First-principles data

According to r2SCAN, half-Heusler MnPdTe has a N_3d(E_F) of Mn in states/(eV·Mn atom) of 0.013, a N_4d(E_F) of Pd in states/(eV·Pd atom) of 0.013, a N_5s(E_F) of Te in states/(eV·Te atom) of 0.003 and a N_5p(E_F) of Te in states/(eV·Te atom) of 0.029.
According to r2SCAN, ordered AgTe0.5S1.5 (space group No. 15) has a N_4d(E_F) of Ag in states/(eV·Ag atom) of 0.017, a N_5s(E_F) of Te in states/(eV·Te atom) of 0.009, a N_5p(E_F) of Te in states/(eV·Te atom) of 0.033 and a N_3p(E_F) of S in states/(eV·S atom) of 0.037.
At the r2SCAN level, Cu4 La3 Si4 (space group No. 71) shows a N_5d(E_F) of La in states/(eV·La atom) of 0.67, a N_4f(E_F) of La in states/(eV·La atom) of 0.063, a N_3d(E_F) of Cu in states/(eV·Cu atom) of 0.10 and a N_3p(E_F) of Si in states/(eV·Si atom) of 0.29.
At the r2SCAN level, Hf1 Ti5 (space group No. 189) shows a N_5d(E_F) of Hf in states/(eV·Hf atom) of 0.42 and a N_3d(E_F) of Ti in states/(eV·Ti atom) of 0.88.
According to r2SCAN, Ag1 Al4 La2 Zn3 (space group No. 115) has a N_5d(E_F) of La in states/(eV·La atom) of 0.71, a N_4f(E_F) of La in states/(eV·La atom) of 0.069, a N_4d(E_F) of Ag in states/(eV·Ag atom) of 0.066, a N_3d(E_F) of Zn in states/(eV·Zn atom) of 0.013 and a N_3p(E_F) of Al in states/(eV·Al atom) of 0.32.
At the r2SCAN level, C1 Ni2 Si1 U1 (space group No. 63) shows a N_6d(E_F) of U in states/(eV·U atom) of 0.66, a N_5f(E_F) of U in states/(eV·U atom) of 1.52, a N_3d(E_F) of Ni in states/(eV·Ni atom) of 0.45, a N_3p(E_F) of Si in states/(eV·Si atom) of 0.23 and a N_2p(E_F) of C in states/(eV·C atom) of 0.20.
At the r2SCAN+rVV10 level, Hf3 Te4 (space group No. 12) shows a N_5d(E_F) of Hf in states/(eV·Hf atom) of 0.76, a N_5s(E_F) of Te in states/(eV·Te atom) of 0.005 and a N_5p(E_F) of Te in states/(eV·Te atom) of 0.099.
At the r2SCAN level, Cr1 Ga2 Pt4 Sc1 (space group No. 123) shows a N_3d(E_F) of Sc in states/(eV·Sc atom) of 0.15, a N_3d(E_F) of Cr in states/(eV·Cr atom) of 0.23, a N_5d(E_F) of Pt in states/(eV·Pt atom) of 0.081, a N_4s(E_F) of Ga in states/(eV·Ga atom) of 0.005 and a N_4p(E_F) of Ga in states/(eV·Ga atom) of 0.12.